Calculated properties

cubic TiPtPb intermetallic in F-43m / GLLB-SC / calculated bandgap energy 0.99 eV
triclinic C<sub>16</sub>H<sub>14</sub>IN<sub>3</sub>O<sub>2</sub> in P1 / HSEsol / calculated bandgap energy 3.92 eV
monoclinic Ag<sub>2</sub>ZnSnS<sub>3</sub>Te in Cm, shear strain of +1.5% between the [100] and [010] directions / MN15 / calculated bandgap energy 2.31 eV
AgTaO3 in C2/m, at 6 GPa / DFT-HSE06 / calculated bandgap energy 3.36 eV
hexagonal ScTiCu intermetallic in P-62m / DFT-HSE06 / calculated bandgap energy 0.00 eV
Y2InC in P63/mmc / DFT-r2SCAN / calculated bandgap energy 0.00 eV
trigonal cobalt aluminum silicide Co<sub>2</sub>AlSi<sub>2</sub> in P-3m1, biaxially strained by -1% in the (0001) plane / DFT-HSE06 / calculated bandgap energy 0.00 eV
trigonal ordered SnZn<sub>0.5</sub>Cd<sub>0.5</sub>Te<sub>2</sub> in P3m1, (0001) biaxial strain, ε<sub>∥</sub> = +2%, ε<sub>⊥</sub> = 0 / mBEEF / calculated bandgap energy 0.49 eV